Simulation summary

| crystal | space group | method | heat of formation [eV atom⁻¹] | measured |
|---|---|---|---|---|
| α-strontium phosphate | R$\bar{3}$m, #166 | revTPSS | -2.95 | formation enthalpy = -985.4 kcal/mol (298 K) |